Computed values

At the DFT-PBEsol level, an ordered alloy formed by replacing 1 out of every 16 Ge atoms with Bi in Ge (space group Fd-3m, no. 227) (electrically neutral F-43m cell of Ge15Bi, tensile test along [111], fully relaxed apart from the imposed strain) shows a true tensile stress (at 15% tensile strain) of 10.5 GPa, a true tensile stress (at 17.5% tensile strain) of 10.9 GPa and a true tensile stress (at 20% tensile strain) of 10.5 GPa.

According to RPBE, ScN (space group Fm-3m, no. 225) (under [110] uniaxial tensile stress) has a true tensile stress (at 1% tensile strain) of 3.46 GPa, a true tensile stress (at 2.5% tensile strain) of 8.31 GPa and a true tensile stress (at 5% tensile strain) of 15.4 GPa.

According to RPBE, Co (space group P63/mmc, no. 194) (under [10-11] uniaxial tensile stress) has a true tensile stress (at 7.5% tensile strain) of 12.2 GPa.

According to DFT-r2SCAN, Al3Sc (space group Pm-3m, no. 221) (L12-ordered, fully relaxed [211] tensile test) (remark: past the first instability in r2SCAN) has a true tensile stress (at 17.5% tensile strain) of 14.7 GPa, a true tensile stress (at 20% tensile strain) of 15.4 GPa, a true tensile stress (at 22.5% tensile strain) of 15.7 GPa, a true tensile stress (at 25% tensile strain) of 15.5 GPa and a true tensile stress (at 27.5% tensile strain) of 14.8 GPa.

According to RPBE, an ordered alloy formed by replacing 1 out of every 16 Ru atoms with In in Ru (space group P63/mmc, no. 194) (electrically neutral P-6m2 cell of Ru15In, tensile test along [0001], fully relaxed apart from the imposed strain) has a true tensile stress (at 1% tensile strain) of 4.07 GPa, a true tensile stress (at 2.5% tensile strain) of 9.66 GPa, a true tensile stress (at 5% tensile strain) of 17.7 GPa, a true tensile stress (at 7.5% tensile strain) of 23.4 GPa, a true tensile stress (at 10% tensile strain) of 26.1 GPa and a true tensile stress (at 12.5% tensile strain) of 26.8 GPa.

According to RPBE, Au (space group Fm-3m, no. 225) (under [111] uniaxial tensile stress) (remark: past the first instability in r2SCAN) has a true tensile stress (at 5% tensile strain) of 2.91 GPa.

At the DFT-PBEsol level, Ag3Sn (space group Pmmn, no. 59) (D0a with b < c < a, tensile loading in the [100] direction, remaining five stress components at zero) shows a true tensile stress (at 1% tensile strain) of 0.73 GPa, a true tensile stress (at 2.5% tensile strain) of 1.63 GPa, a true tensile stress (at 5% tensile strain) of 2.66 GPa, a true tensile stress (at 7.5% tensile strain) of 2.99 GPa, a true tensile stress (at 8.8% tensile strain) of 3.11 GPa and a true tensile stress (at 9.4% tensile strain) of 3.16 GPa.

At the DFT-PBEsol level, VAl3 (space group I4/mmm, no. 139) (D0₂₂, uniaxial tension along [100], other stresses relaxed) (remark: past the first instability in r2SCAN) shows a true tensile stress (at 13.8% tensile strain) of 18.4 GPa, a true tensile stress (at 14.4% tensile strain) of 18.2 GPa and a true tensile stress (at 15% tensile strain) of 16.6 GPa.

According to optB88-vdW, GaS (space group P63/mmc) (β-GaS-type structure, in tension along [0001], other stresses relaxed) has a true tensile stress (at 1% tensile strain) of 0.34 GPa, a true tensile stress (at 2.5% tensile strain) of 0.73 GPa, a true tensile stress (at 5% tensile strain) of 1.15 GPa, a true tensile stress (at 7.5% tensile strain) of 1.34 GPa, a true tensile stress (at 8.1% tensile strain) of 1.35 GPa and a true tensile stress (at 8.8% tensile strain) of 1.37 GPa.

At the DFT-PBEsol level, GaSb (space group F-43m, no. 216) ([111] tensile test under a steady hydrostatic tensile preload of 2 GPa, otherwise free to deform, stress and strain zeroed after preloading) shows a true tensile stress (at 1% tensile strain) of 0.84 GPa, a true tensile stress (at 2.5% tensile strain) of 2.06 GPa, a true tensile stress (at 5% tensile strain) of 3.86 GPa, a true tensile stress (at 7.5% tensile strain) of 5.37 GPa, a true tensile stress (at 10% tensile strain) of 6.56 GPa and a true tensile stress (at 12.5% tensile strain) of 7.30 GPa.

According to RPBE, W5Si3 (space group I4/mcm) (W5Si3-type structure, in tension along [100], other stresses relaxed) has a true tensile stress (at 15% tensile strain) of 21.6 GPa, a true tensile stress (at 17.5% tensile strain) of 22.0 GPa, a true tensile stress (at 20% tensile strain) of 21.9 GPa, a true tensile stress (at 22.5% tensile strain) of 21.8 GPa, a true tensile stress (at 25% tensile strain) of 21.7 GPa and a true tensile stress (at 27.5% tensile strain) of 20.5 GPa.

According to DFT-PBEsol, TaSi2 (space group P6222) (C40 structure, in tension along [0001], other stresses relaxed) (remark: past the first instability in r2SCAN) has a true tensile stress (at 17.5% tensile strain) of 37.4 GPa, a true tensile stress (at 20% tensile strain) of 37.8 GPa, a true tensile stress (at 22.5% tensile strain) of 37.4 GPa and a true tensile stress (at 25% tensile strain) of 36.0 GPa.

At the DFT-r2SCAN level, an ordered alloy formed by replacing 1 out of every 8 N atoms with B in TiN (space group Fm-3m, no. 225) (neutral Ti8N7B cell of symmetry Fm-3m, in tension along [100], other stresses relaxed) shows a true tensile stress (at 1% tensile strain) of 4.92 GPa, a true tensile stress (at 2.5% tensile strain) of 11.3 GPa, a true tensile stress (at 5% tensile strain) of 19.7 GPa, a true tensile stress (at 7.5% tensile strain) of 25.5 GPa, a true tensile stress (at 10% tensile strain) of 29.0 GPa and a true tensile stress (at 12.5% tensile strain) of 30.5 GPa.

At the RPBE level, BAs (space group F-43m, no. 216) ([111] tensile test at a constant confining pressure of 4 GPa, other stresses relaxed, stress and strain measured from the hydrostatically compressed state) shows a true tensile stress (at 15% tensile strain) of 29.2 GPa, a true tensile stress (at 17.5% tensile strain) of 28.7 GPa and a true tensile stress (at 20% tensile strain) of 24.8 GPa.

At the RPBE level, PtAl2 (space group Fm-3m, no. 225) (cubic fluorite, constant equitriaxial tension of 2 GPa plus stretching along [111], other σ components relaxed, Δσ and Δε taken from the equitriaxial state) shows a true tensile stress (at 15% tensile strain) of 11.5 GPa.

According to RPBE, Ni2Al3 (space group P-3m1, no. 164) (D5_13, tensile loading in the [2-1-10] direction under uniaxial stress) (remark: past the first instability in r2SCAN) has a true tensile stress (at 17.5% tensile strain) of 21.5 GPa, a true tensile stress (at 20% tensile strain) of 22.1 GPa, a true tensile stress (at 22.5% tensile strain) of 22.3 GPa, a true tensile stress (at 25% tensile strain) of 22.1 GPa and a true tensile stress (at 27.5% tensile strain) of 21.4 GPa.

At the DFT-PBEsol level, an ordered alloy formed by replacing 1 out of every 16 Cu atoms with Se in Cu (space group Fm-3m, no. 225) (Cu15Se (neutral, Im-3m), loaded in tension along [110] with the transverse and shear stresses relaxed) shows a true tensile stress (at 1% tensile strain) of 1.24 GPa, a true tensile stress (at 2.5% tensile strain) of 2.61 GPa, a true tensile stress (at 5% tensile strain) of 4.04 GPa, a true tensile stress (at 6.2% tensile strain) of 4.41 GPa, a true tensile stress (at 7.5% tensile strain) of 4.54 GPa and a true tensile stress (at 8.8% tensile strain) of 4.51 GPa.

According to RPBE, GeTe (space group R3m, no. 160) (polar rhombohedral structure, in uniaxial strain normal to (0001), lateral lattice held) has a true tensile stress (at 10.3% tensile strain) of 0.87 GPa, a true tensile stress (at 12% tensile strain) of 0.87 GPa and a true tensile stress (at 15% tensile strain) of 0.81 GPa.

According to DFT-PBEsol, an ordered alloy with N on 1 of 8 As sites in GaAs (space group F-43m) (neutral Ga8As7N cell of symmetry F-43m, in tension along [111], other stresses relaxed) has a true tensile stress (at 1% tensile strain) of 1.23 GPa, a true tensile stress (at 2.5% tensile strain) of 3.08 GPa, a true tensile stress (at 5% tensile strain) of 6.00 GPa, a true tensile stress (at 6.2% tensile strain) of 7.26 GPa, a true tensile stress (at 7.5% tensile strain) of 8.34 GPa and a true tensile stress (at 7.8% tensile strain) of 8.42 GPa.

According to DFT-r2SCAN, CdS (space group P63mc, no. 186) (wurtzite, uniaxial tension along [0001], all other stress components relaxed) has a true tensile stress (at 1% tensile strain) of 0.64 GPa, a true tensile stress (at 2.5% tensile strain) of 1.68 GPa, a true tensile stress (at 5% tensile strain) of 3.50 GPa, a true tensile stress (at 7.5% tensile strain) of 5.37 GPa, a true tensile stress (at 10% tensile strain) of 7.22 GPa and a true tensile stress (at 12.5% tensile strain) of 8.94 GPa.

At the DFT-PBEsol level, CoAl (space group Pm-3m, no. 221) ([111] tensile test under a steady hydrostatic tensile preload of 2 GPa, otherwise free to deform, stress and strain zeroed after preloading) shows a true tensile stress (at 15% tensile strain) of 26.2 GPa, a true tensile stress (at 17.5% tensile strain) of 27.2 GPa, a true tensile stress (at 20% tensile strain) of 27.8 GPa, a true tensile stress (at 22.5% tensile strain) of 28.2 GPa, a true tensile stress (at 25% tensile strain) of 28.3 GPa and a true tensile stress (at 27.5% tensile strain) of 28.1 GPa.

According to DFT-PBEsol, an ordered alloy with Mo on 1 of 16 W sites in W (space group Im-3m) (neutral W15Mo cell of symmetry Pm-3m, in tension along [100], other stresses relaxed) has a true tensile stress (at 13.7% tensile strain) of 29.8 GPa, a true tensile stress (at 15% tensile strain) of 29.7 GPa and a true tensile stress (at 17.5% tensile strain) of 28.3 GPa.

At the rev-vdW-DF2 level, Sb2Te3 (space group R-3m) (tetradymite structure, in tension along [10-10], other stresses relaxed) (remark: past the first instability in r2SCAN+rVV10) shows a true tensile stress (at 7.5% tensile strain) of 3.28 GPa, a true tensile stress (at 10% tensile strain) of 3.93 GPa, a true tensile stress (at 12.5% tensile strain) of 4.19 GPa, a true tensile stress (at 15% tensile strain) of 4.60 GPa, a true tensile stress (at 17.5% tensile strain) of 4.99 GPa and a true tensile stress (at 20% tensile strain) of 5.38 GPa.

According to DFT-PBEsol, Ti2AlN (space group P63/mmc, no. 194) (MAX-phase structure under uniaxial tensile stress along [10-10], lateral and shear stresses relaxed to zero) has a true tensile stress (at 1% tensile strain) of 2.88 GPa, a true tensile stress (at 2.5% tensile strain) of 6.85 GPa, a true tensile stress (at 5% tensile strain) of 12.4 GPa, a true tensile stress (at 7.5% tensile strain) of 16.7 GPa, a true tensile stress (at 10% tensile strain) of 20.1 GPa and a true tensile stress (at 12.5% tensile strain) of 22.7 GPa.

At the RPBE level, TiSi2 (space group P6222, no. 180) (C40 phase, under uniaxial tensile stress along [2-1-10]) shows a true tensile stress (at 1% tensile strain) of 2.82 GPa, a true tensile stress (at 2.5% tensile strain) of 6.71 GPa, a true tensile stress (at 5% tensile strain) of 12.3 GPa, a true tensile stress (at 7.5% tensile strain) of 16.6 GPa, a true tensile stress (at 10% tensile strain) of 19.9 GPa and a true tensile stress (at 12.5% tensile strain) of 22.0 GPa.

At the RPBE level, SiO2 (space group P41212, no. 92) (low cristobalite, [001] uniaxial tensile loading, transverse and shear stresses relaxed) (remark: past the first instability in r2SCAN) shows a true tensile stress (at 17.5% tensile strain) of 13.3 GPa, a true tensile stress (at 20% tensile strain) of 16.5 GPa, a true tensile stress (at 22.5% tensile strain) of 20.0 GPa, a true tensile stress (at 25% tensile strain) of 23.5 GPa, a true tensile stress (at 27.5% tensile strain) of 27.3 GPa and a true tensile stress (at 30% tensile strain) of 31.0 GPa.

According to DFT-r2SCAN, NbAl3 (space group I4/mmm, no. 139) (D022, uniaxial [001] tension under a fixed hydrostatic pressure of 4 GPa, all other stress components relaxed, stress and strain taken as increments from the hydrostatic state) has a true tensile stress (at 15% tensile strain) of 31.5 GPa.

At the DFT-r2SCAN level, CuBe (space group Pm-3m, no. 221) (under [111] uniaxial tensile stress) shows a true tensile stress (at 1% tensile strain) of 3.14 GPa, a true tensile stress (at 2.5% tensile strain) of 7.33 GPa, a true tensile stress (at 5% tensile strain) of 13.1 GPa, a true tensile stress (at 7.5% tensile strain) of 17.5 GPa and a true tensile stress (at 10% tensile strain) of 21.1 GPa.

At the DFT-r2SCAN level, an ordered alloy formed by replacing 1 out of every 8 N atoms with Si in AlN (space group P63mc, no. 186) (wurtzite, charge-neutral Al8N7Si supercell, space group P3m1, uniaxial tension along [0001], other stress components relaxed) shows a true tensile stress (at 10.6% tensile strain) of 25.8 GPa and a true tensile stress (at 11.2% tensile strain) of 25.3 GPa.